| formula | system | method | remark | result |
|---|---|---|---|---|
| bilayer of GaSe-type GaInS2 (S-Ga-In-S from the bottom) on SnS2 in AbC BaaB stacking | stacking listed bottom to top, anions in uppercase, layers strained to a common in-plane lattice constant | HSE06-D3(BJ) on r²SCAN+rVV10 geometries | not checked against measurements; sensitive to the layer spacing, which this method didn't relax | energy relative to AbC AccA stacking 2.15 meV per unit cell |
| bilayer of GaSe-type Ga2SSe (Se-Ga-Ga-S from the bottom) on PtSe2 in AbC CbbC stacking | stacking listed bottom to top, anions in uppercase, layers strained to a common in-plane lattice constant | rev-vdW-DF2 | not checked against measurements; sensitive to the choice of valence shells | energy relative to AbC AccA stacking 77.58 meV per unit cell; interlayer gap Δz between the interfacial atomic planes 3.793 Å |